Calculated properties

1. γ-Nb4N3, B_N (site 2 of 2), 1 in every 15 substituted: r2SCAN+SOC DOS within ~0.4 eV of EF 0.407 states/eV per atom
2. YCuAl2 in C2/m, neutral Cu vacancy (site 2 of 2), 36-atom cell, from the pure elements: AM05 (remark: doubtful: it includes the strain energy of another functional's geometry) E_f 1.2 eV
3. orthorhombic Cd1 Ga1 N1 O1 in Pca21: DFT-PBEsol volume 13 Å^3/atom
4. orthorhombic Ga2 Ni1 Sc1 in Cmcm, (001) surface, 6.4 Å thick: DFT-r2SCAN work function Φ 4.2 eV
5. rhombohedral Cd3 Mg2 S5 in R3m, neutral V_S (site 4 of 5), 30-atom host supercell, chemical potentials taken from the elemental phases: DFT-HSE06 (remark: doubtful: it includes the strain energy of another functional's geometry) E_f 3.3 eV
6. monoclinic Ca1 O6 Ta2 in C2/m, (010) surface, 3.8 Å thick: DFT-HSE06 computed min. direct gap 5.009 eV
7. YMnGe, (001) film, about 14 Å thick (on the ordered crystal's own axes), with Mg for the outermost Y: DFT-r2SCAN magnetic moment per atom 1.0 μB/atom
8. monoclinic Gd1 Nb1 O4 in P2/c: SevenNet-l3i5 (machine-learned potential) volume 13 Å^3/atom